silver(I) arsenate (P-43n, cubic), arsenic-site selenium, sublattice concentration 1/4; r2SCAN; D(E) averaged from about 0.4 eV below to about 0.4 eV above EF: 0.049 states/eV per atom